DFT results

Calculations on Li<sub>2</sub>Mg<sub>2</sub>(SO<sub>4</sub>)<sub>3</sub> [Pbcn, orthorhombic] with r²SCAN yield a theoretical VBM–CBM gap of 6.53 eV.